Calculated properties

low-density non-crystalline InGaZnO<sub>4</sub> (mass density 5.53 g/cm³), O atom (bonded to 2 In and 2 Zn; 2.67 Å from the defect) at an O vacancy holding two H (charge 0; as two H on metals; the missing O was bonded to 4 In; nearest metals In at 2.1 Å, In at 2.3 Å, In at 2.3 Å, In at 2.5 Å and Zn at 3.5 Å); DFT (r2SCAN) (remark: not checked against measurements; a learned potential made the glass; the structure isn't a minimum in HSE06; with the core hole its sign may differ); initial-state ΔBE(O 1s) vs. the O mean in the defect-free film: 0.18 eV; initial-state O 1s core-level binding energy shift relative to the same atom in the defect-free structure: -0.24 eV
amorphous In-Ga-Zn-O (In:Ga:Zn = 1:1:2), O atom (neighbours Zn at 1.96 Å (which has 4 O), Zn at 1.98 Å (4 O), Zn at 2.01 Å (4 O), In at 2.20 Å (6 O); 2.57 Å from the defect) at an O vacancy (charge 0; the missing O was bonded to 1 Ga and 3 Zn; nearest metals Ga at 1.4 Å, Zn at 1.7 Å, Zn at 2.0 Å, Zn at 2.2 Å and In at 2.9 Å); DFT (r2SCAN) (remark: not checked against measurements; a learned potential made the glass; with the core hole its sign may differ); initial-state ΔBE(O 1s) vs. the O mean in the defect-free film: 0.08 eV; initial-state O 1s core-level binding energy shift relative to the same atom in the defect-free structure: 0.45 eV
amorphous In-Ga-Zn-O (In:Ga:Zn = 1:4:1), O atom (bonded to 3 Ga; 2.68 Å from the defect) at interstitial H (charge -1; as H on metal; nearest metals Ga at 1.6 Å, Ga at 1.7 Å, Ga at 2.9 Å, Ga at 3.1 Å and Ga at 3.2 Å); DFT (r2SCAN) (remark: not checked against measurements; a learned potential made the glass; usually not the lowest form at this charge; without the cell's charged background, about 0.2 eV higher per unit of positive charge; with the core hole its sign may differ); initial-state ΔBE(O 1s) vs. the O mean in the defect-free film: 0.03 eV; initial-state O 1s core-level binding energy shift relative to the same atom in the defect-free structure: -0.20 eV
amorphous In-Ga-Zn-O (In:Ga:Zn = 2:1:1), O atom (neighbours Ga at 1.83 Å (which has 4 O), In at 2.19 Å (5 O), In at 2.21 Å (6 O), In at 2.58 Å (6 O)), defect-free, quenched sample 5; DFT (r2SCAN) (remark: not checked against measurements; a learned potential made the glass); initial-state ΔBE(O 1s) vs. the O mean in the defect-free film: -0.07 eV
amorphous In-Ga-Zn-O (In:Ga:Zn = 3:1:1), O atom (bonded to 2 In and 1 Ga; 2.91 Å from the defect) at an O vacancy holding two H (charge 0; as two H on metals; the missing O was bonded to 2 In and 2 Zn; nearest metals Zn at 1.9 Å, In at 2.2 Å, Zn at 2.5 Å, In at 2.5 Å and Zn at 3.0 Å); DFT (r2SCAN) (remark: not checked against measurements; a learned potential made the glass; with the core hole its sign may differ); initial-state ΔBE(O 1s) vs. the O mean in the defect-free film: 0.09 eV; initial-state O 1s core-level binding energy shift relative to the same atom in the defect-free structure: 0.12 eV
amorphous In-Ga oxide (In:Ga = 1:5), O atom (bonded to 1 In and 2 Ga; 2.14 Å from the defect) at an O vacancy (charge +2; the missing O was bonded to 3 Ga; nearest metals Ga at 2.0 Å, Ga at 2.1 Å, Ga at 2.5 Å, In at 3.0 Å and Ga at 3.3 Å); DFT (r2SCAN) (remark: not checked against measurements; a learned potential made the glass; without the cell's charged background, about 0.2 eV higher per unit of positive charge; with the core hole its sign may differ); initial-state ΔBE(O 1s) vs. the O mean in the defect-free film: 0.40 eV; initial-state O 1s core-level binding energy shift relative to the same atom in the defect-free structure: 0.38 eV
amorphous Ga-Zn oxide (Ga:Zn = 1:1), O atom (bonded to 1 Ga and 2 Zn; 3.94 Å from the defect) at interstitial H (charge +1; as a hydroxyl; nearest metals Zn at 2.4 Å, Zn at 2.4 Å, Zn at 2.5 Å, Ga at 2.6 Å and Ga at 2.7 Å); DFT (r2SCAN) (remark: not checked against measurements; a learned potential made the glass; includes a lasting rearrangement of the glass; without the cell's charged background, about 0.2 eV higher per unit of positive charge; with the core hole its sign may differ); initial-state ΔBE(O 1s) vs. the O mean in the defect-free film: -0.35 eV; initial-state O 1s core-level binding energy shift relative to the same atom in the defect-free structure: -0.06 eV
amorphous In-Ga-Zn-O (In:Ga:Zn = 5:1:6), O atom (bonded to 2 In and 2 Zn; 3.02 Å from the defect) at an O vacancy (charge +2; the missing O was bonded to 2 In and 2 Zn; nearest metals Zn at 2.3 Å, In at 2.4 Å, Zn at 2.5 Å, In at 2.6 Å and Zn at 3.0 Å); DFT (r2SCAN) (remark: not checked against measurements; a learned potential made the glass; without the cell's charged background, about 0.2 eV higher per unit of positive charge; with the core hole its sign may differ); initial-state ΔBE(O 1s) vs. the O mean in the defect-free film: 0.24 eV; initial-state O 1s core-level binding energy shift relative to the same atom in the defect-free structure: 0.20 eV
amorphous In-Ga-Zn-O (In:Ga:Zn = 1:3:6), O atom (bonded to 1 Ga and 3 Zn; 2.93 Å from the defect) at an O vacancy holding one H (charge -1; as H on metal; the missing O was bonded to 1 Ga and 3 Zn; nearest metals Ga at 1.8 Å, Zn at 1.9 Å, Zn at 2.2 Å, Zn at 2.6 Å and Zn at 3.3 Å); DFT (r2SCAN) (remark: not checked against measurements; a learned potential made the glass; metals trap two of the electrons, and in HSE06 such forms are almost never as stable as charge +1; without the cell's charged background, about 0.2 eV higher per unit of positive charge; with the core hole its sign may differ); initial-state ΔBE(O 1s) vs. the O mean in the defect-free film: -0.06 eV; initial-state O 1s core-level binding energy shift relative to the same atom in the defect-free structure: -0.05 eV
amorphous InGaO_x (In/Ga = 2/1), O atom (neighbours Ga at 1.89 Å (which has 4 O), Ga at 2.02 Å (5 O), In at 2.19 Å (7 O), In at 2.23 Å (6 O)), defect-free, quenched sample 2; DFT (r2SCAN) (remark: not checked against measurements; a learned potential made the glass); initial-state ΔBE(O 1s) vs. the O mean in the defect-free film: 0.67 eV
amorphous In-Ga-Zn oxide (In:Ga:Zn = 4:2:3), O atom (bonded to 3 In and 1 Zn; 2.70 Å from the defect) at an O vacancy holding one H (charge -1; as H on metal; the missing O was bonded to 2 In and 1 Zn; nearest metals In at 1.7 Å, In at 2.1 Å, Zn at 2.1 Å, In at 3.4 Å and In at 3.5 Å); DFT (r2SCAN) (remark: not checked against measurements; a learned potential made the glass; metals trap two of the electrons, and in HSE06 such forms are almost never as stable as charge +1; without the cell's charged background, about 0.2 eV higher per unit of positive charge; with the core hole its sign may differ); initial-state ΔBE(O 1s) vs. the O mean in the defect-free film: -0.03 eV; initial-state O 1s core-level binding energy shift relative to the same atom in the defect-free structure: -0.05 eV
amorphous In-Ga-Zn-O (In:Ga:Zn = 1:2:1), O atom (bonded to 1 In, 1 Ga and 1 Zn; 2.75 Å from the defect) at an O vacancy holding one H (charge +1; as H on metal; the missing O was bonded to 2 In and 1 Ga; nearest metals In at 2.0 Å, In at 2.1 Å, Ga at 3.0 Å, In at 3.3 Å and Zn at 3.3 Å); DFT (r2SCAN) (remark: not checked against measurements; a learned potential made the glass; without the cell's charged background, about 0.2 eV higher per unit of positive charge; with the core hole its sign may differ); initial-state ΔBE(O 1s) vs. the O mean in the defect-free film: -0.32 eV; initial-state O 1s core-level binding energy shift relative to the same atom in the defect-free structure: 0.12 eV
amorphous In-Ga-Zn-O (In:Ga:Zn = 4:1:1), O atom (bonded to 3 In and 1 Zn; 2.80 Å from the defect) at an O vacancy holding one H (charge +1; as H on metal; the missing O was bonded to 2 In, 1 Ga and 1 Zn; nearest metals In at 2.1 Å, Ga at 2.1 Å, In at 2.2 Å, Zn at 2.4 Å and Zn at 3.4 Å); DFT (r2SCAN) (remark: not checked against measurements; a learned potential made the glass; without the cell's charged background, about 0.2 eV higher per unit of positive charge; with the core hole its sign may differ); initial-state ΔBE(O 1s) vs. the O mean in the defect-free film: -0.13 eV; initial-state O 1s core-level binding energy shift relative to the same atom in the defect-free structure: -0.01 eV
amorphous InZnO_x (In/Zn = 1/1), O atom (bonded to 3 In and 1 Zn; to 2 In and 2 Zn without the defect; 3.58 Å from the defect) at an O vacancy holding one H (charge +1; as H on metal; the missing O was bonded to 3 In and 1 Zn; nearest metals In at 2.0 Å, In at 2.3 Å, In at 2.5 Å, Zn at 2.6 Å and Zn at 2.6 Å); DFT (r2SCAN) (remark: not checked against measurements; a learned potential made the glass; without the cell's charged background, about 0.2 eV higher per unit of positive charge; with the core hole its sign may differ); initial-state ΔBE(O 1s) vs. the O mean in the defect-free film: 0.10 eV; initial-state O 1s core-level binding energy shift relative to the same atom in the defect-free structure: -0.24 eV
amorphous In-Ga-Zn-O (In:Ga:Zn = 10:1:1), O atom (neighbours In at 2.03 Å (which has 6 O), In at 2.04 Å (6 O), In at 2.05 Å (6 O); 3.25 Å from the defect) at interstitial H (charge -1; as H on metal; nearest metals In at 1.8 Å, In at 2.1 Å, Ga at 2.9 Å, In at 3.6 Å and In at 3.7 Å); DFT (r2SCAN) (remark: not checked against measurements; a learned potential made the glass; usually not the lowest form at this charge; without the cell's charged background, about 0.2 eV higher per unit of positive charge; with the core hole its sign may differ); initial-state ΔBE(O 1s) vs. the O mean in the defect-free film: -1.07 eV; initial-state O 1s core-level binding energy shift relative to the same atom in the defect-free structure: -0.72 eV
amorphous In2O3, O atom (bonded to 4 In; 3.80 Å from the defect) at interstitial H (charge +1; as a hydroxyl; nearest metals In at 2.6 Å, In at 2.8 Å, In at 2.9 Å, In at 3.2 Å and In at 3.3 Å); DFT (r2SCAN) (remark: not checked against measurements; a learned potential made the glass; without the cell's charged background, about 0.2 eV higher per unit of positive charge; with the core hole its sign may differ); initial-state ΔBE(O 1s) vs. the O mean in the defect-free film: 0.21 eV; initial-state O 1s core-level binding energy shift relative to the same atom in the defect-free structure: -0.02 eV
amorphous In-Ga-Zn-O (In:Ga:Zn = 2:1:3), O atom (bonded to 2 In and 1 Ga; 3.90 Å from the defect) at interstitial H (charge -1; as a hydroxyl; nearest metals Zn at 2.3 Å, Zn at 2.4 Å, Zn at 2.5 Å, In at 2.5 Å and Zn at 2.7 Å); DFT (r2SCAN) (remark: not checked against measurements; a learned potential made the glass; it may ionize in a larger cell; metals trap two of the electrons, and in HSE06 such forms are almost never as stable as charge +1; includes a lasting rearrangement of the glass; without the cell's charged background, about 0.2 eV higher per unit of positive charge; with the core hole its sign may differ); initial-state ΔBE(O 1s) vs. the O mean in the defect-free film: -0.58 eV; initial-state O 1s core-level binding energy shift relative to the same atom in the defect-free structure: -0.17 eV